Calculated properties

Task: estimate the r2SCAN result for trigonal RuRh3Co2 in #156.
Answer: formation energy 0.07 eV per atom

Q: What does r²SCAN+rVV10 give for trigonal Pb3Cl2Br4 in #164?
A: The formation energy is -1.28 eV per atom.

Task: estimate the r2SCAN result for tetragonal Pd12Ag3Sn in #123.
Answer: formation energy -0.14 eV per atom

Q: What does rev-vdW-DF2 give for tetragonal BaZnSb2 in #129?
A: The formation energy is -0.62 eV per atom.